1. interstitial O in amorphous InGaZnO4, charge -2, as an oxide ion, with O bonded to Ga at 1.84 Å, Zn at 1.90 Å, In at 2.10 Å: r2SCAN (remark: a learned potential made the glass) highest harmonic LVM wavenumber of the defect in a rigid host 651 1/cm, QTAIM charge of that O atom -1.29 e